DFT results

crystal, symmetry, theory, remark, energy of formation [eV per atom]
triclinic BrCl2I3Rh2, #1, rVV10, -, -0.72
trigonal Ga2MnPt3, #164, WC, not the ground state; doubtful: it includes the strain energy of another functional's geometry, -0.51
monoclinic AlAuS2, #5, HSE06 hybrid DFT, doubtful: it includes the strain energy of another functional's geometry, -0.74
cubic AsMnRu2, #225, DFT-LDA, -, 0.00
NbPtS3Se, P3m1, SCAN+rVV10, -, -0.60
orthorhombic Al3GaV4Zr4, #38, r2SCAN meta-GGA, -, -0.30
tetragonal In2Ni, #123, r2SCAN meta-GGA, -, -0.13
orthorhombic AuIrTa, #44, optB86b-vdW, doubtful: it includes the strain energy of another functional's geometry, -0.36
SrPbCu2P2, P-3m1, MS2, doubtful: it includes the strain energy of another functional's geometry, -0.38
quaternary Heusler CoCrFeGa, #216, PET-OMat-S (machine-learned potential), -, -0.03
monoclinic AlGa3P3Sb, #6, MACE-MPA-0 (machine-learned potential), -, -0.36
rhombohedral Ca2Cl2S, #166, PET-OMat-S+D3(BJ) (machine-learned potential), -, -2.54
GaIn2B2As5, Cm, rev-vdW-DF2, doubtful: it includes the strain energy of another functional's geometry, 0.10
Mg5VO6, C2/m, BLYP, -, -2.74
TiFe2Cr, P4/mmm, MS0, doubtful, -0.03
tetragonal IrRuSc2, #123, BEEF-vdW, -, -0.83